compound  space group  method  DOS at the Fermi level [per eV per atom]
B2 Cu1 Ni8  C2/m  r2SCAN  0.94
La$_{3}$NiPd$_{2}$  P2$_{1}$/m, #11  r2SCAN  0.75
Pr$_{2}$AuP$_{2}$O  C2/m, #12  r2SCAN  0.067
Sc$_{2}$RhZn  Pmma, #51  r2SCAN  0.53